DFT results

Q: What does HSE06 on r2SCAN geometries give for a Ga atom (bonded to 4 O; 3.66 Å from the defect) at interstitial H (charge -1; as H on metal; nearest metals Zn at 1.7 Å, In at 2.0 Å, Zn at 2.1 Å, Ga at 2.7 Å and Ga at 3.4 Å) in amorphous InGaZnO4 (cooled at 270 K/ps) (remark: such values missed their lab check; a learned potential made the glass; usually not the lowest form at this charge)?
A: The ⁷¹Ga quadrupolar coupling constant C_Q is -18.0 MHz.